| crystal | space group | theory | result |
|---|---|---|---|
| Cr2O2ClF | Pmm2 | r²SCAN+U+rVV10 | in-plane hole mass 1.0 mₑ; hole DOS mass m$_{dh}$ 1.8 mₑ; effective density of states at the valence band edge at 300 K 6e+19 cm^-3; energy separation to the next valence band of the same spin 0.63 eV; ΔE to VB top of opposite spin 1.41 eV |
| LiMoBr6 | C2/m | r²SCAN+U+rVV10 | in-plane hole mass 2.6 mₑ; hole DOS mass m$_{dh}$ 4.5 mₑ; effective density of states at the valence band edge at 300 K 2.4e+20 cm^-3; energy separation to the next valence band of the same spin 0.00 eV; ΔE to VB top of opposite spin 0.10 eV |
| monoclinic TlVBr$_{4}$ | C2/m | r²SCAN+U+rVV10 | in-plane hole mass 1.9 mₑ; hole DOS mass m$_{dh}$ 4.7 mₑ; effective density of states at the valence band edge at 300 K 2.5e+20 cm^-3; energy separation to the next valence band of the same spin 0.36 eV; ΔE to VB top of opposite spin 0.29 eV |
| monoclinic NpHCl$_{5}$ | C2/c | r²SCAN+rVV10 | in-plane hole mass 3.1 mₑ; hole DOS mass m$_{dh}$ 3.8 mₑ; effective density of states at the valence band edge at 300 K 1.9e+20 cm^-3; energy separation to the next valence band of the same spin 0.05 eV; ΔE to VB top of opposite spin 1.13 eV |
| monoclinic Bi$_{2}$MnCl$_{8}$ | C2/m | r²SCAN+U+rVV10 | in-plane hole mass 7.1 mₑ; hole DOS mass m$_{dh}$ 6.0 mₑ; effective density of states at the valence band edge at 300 K 3.6e+20 cm^-3; energy separation to the next valence band of the same spin 0.00 eV; ΔE to VB top of opposite spin 0.78 eV |
| monoclinic GdIrBr$_{6}$ | C2 | r²SCAN+rVV10 | in-plane hole mass 3.1 mₑ; hole DOS mass m$_{dh}$ 3.4 mₑ; effective density of states at the valence band edge at 300 K 1.5e+20 cm^-3; energy separation to the next valence band of the same spin 0.19 eV; ΔE to VB top of opposite spin 0.03 eV |
| MnGa2Cl8 | Pc | r²SCAN+U+rVV10 | in-plane hole mass 11 mₑ; hole DOS mass m$_{dh}$ 6.9 mₑ; effective density of states at the valence band edge at 300 K 4.5e+20 cm^-3; energy separation to the next valence band of the same spin 0.00 eV; ΔE to VB top of opposite spin 0.36 eV |
| monoclinic InCrF$_{6}$ | C2/m | r²SCAN+U+rVV10 | in-plane hole mass 7.2 mₑ; hole DOS mass m$_{dh}$ 13 mₑ; effective density of states at the valence band edge at 300 K 1.2e+21 cm^-3; energy separation to the next valence band of the same spin 0.00 eV; ΔE to VB top of opposite spin 2.05 eV |
| HgNpCl5 | P-1 | r²SCAN+rVV10 | in-plane hole mass 35 mₑ; hole DOS mass m$_{dh}$ 8.8 mₑ; effective density of states at the valence band edge at 300 K 6.6e+20 cm^-3; energy separation to the next valence band of the same spin 0.08 eV; ΔE to VB top of opposite spin 0.46 eV |
| monoclinic Au$_{3}$F$_{8}$ | P2$_{1}$/c | r²SCAN+rVV10 | in-plane hole mass 17 mₑ; hole DOS mass m$_{dh}$ 12 mₑ; effective density of states at the valence band edge at 300 K 1e+21 cm^-3; energy separation to the next valence band of the same spin 0.00 eV; ΔE to VB top of opposite spin 0.22 eV |
| monoclinic Br5 Pu1 Sn1 | P2$_1$/m | r²SCAN+rVV10 | in-plane hole mass 32 mₑ; hole DOS mass m$_{dh}$ 6.7 mₑ; effective density of states at the valence band edge at 300 K 4.4e+20 cm^-3; energy separation to the next valence band of the same spin 0.00 eV; ΔE to VB top of opposite spin 0.69 eV |
| CrRhBr6 | C2 | r²SCAN+U+rVV10 | in-plane hole mass 3.8 mₑ; hole DOS mass m$_{dh}$ 2.2 mₑ; effective density of states at the valence band edge at 300 K 8.4e+19 cm^-3; energy separation to the next valence band of the same spin 0.18 eV; ΔE to VB top of opposite spin 0.05 eV |
| monoclinic MnFeBr$_{4}$ | C2/m | r²SCAN+U+rVV10 | in-plane hole mass 1.4 mₑ; hole DOS mass m$_{dh}$ 2.2 mₑ; effective density of states at the valence band edge at 300 K 8e+19 cm^-3; energy separation to the next valence band of the same spin 0.01 eV; ΔE to VB top of opposite spin 0.31 eV |
| monoclinic MgPu$_{2}$Br$_{6}$ | C2/m | r²SCAN+rVV10 | in-plane hole mass 12 mₑ; hole DOS mass m$_{dh}$ 15 mₑ; effective density of states at the valence band edge at 300 K 1.4e+21 cm^-3; energy separation to the next valence band of the same spin 0.00 eV |
| GdRhBr6 | C2 | r²SCAN+rVV10 | in-plane hole mass 3.7 mₑ; hole DOS mass m$_{dh}$ 3.3 mₑ; effective density of states at the valence band edge at 300 K 1.5e+20 cm^-3; energy separation to the next valence band of the same spin 0.22 eV; ΔE to VB top of opposite spin 0.03 eV |
| RbHfH2Cl8 | P-1 | r²SCAN+rVV10 | in-plane hole mass 8.7 mₑ; hole DOS mass m$_{dh}$ 7.4 mₑ; effective density of states at the valence band edge at 300 K 5.1e+20 cm^-3; energy separation to the next valence band of the same spin 0.09 eV; ΔE to VB top of opposite spin 0.10 eV |
| monoclinic C$_{14}$H$_{14}$N$_{8}$NiO$_{2}$ | P2$_{1}$/c | r²SCAN+rVV10 | in-plane hole mass 2.2 mₑ; hole DOS mass m$_{dh}$ 3.2 mₑ; effective density of states at the valence band edge at 300 K 1.5e+20 cm^-3; energy separation to the next valence band of the same spin 0.00 eV; ΔE to VB top of opposite spin 0.30 eV |
| orthorhombic CrOF | Cmcm | r²SCAN+U+rVV10 | in-plane hole mass 1.1 mₑ; hole DOS mass m$_{dh}$ 2.4 mₑ; effective density of states at the valence band edge at 300 K 9.5e+19 cm^-3; energy separation to the next valence band of the same spin 0.64 eV; ΔE to VB top of opposite spin 2.07 eV |
| triclinic In$_{2}$USnCl$_{8}$ | P-1 | r²SCAN+rVV10 | in-plane hole mass 13 mₑ; hole DOS mass m$_{dh}$ 5.6 mₑ; effective density of states at the valence band edge at 300 K 3.3e+20 cm^-3; energy separation to the next valence band of the same spin 0.03 eV; ΔE to VB top of opposite spin 0.29 eV |
| monoclinic CuMn$_{5}$O$_{12}$ | C2/m | r²SCAN+U+rVV10 | in-plane hole mass 5.1 mₑ; hole DOS mass m$_{dh}$ 6.6 mₑ; effective density of states at the valence band edge at 300 K 4.2e+20 cm^-3; energy separation to the next valence band of the same spin 0.35 eV; ΔE to VB top of opposite spin 0.16 eV |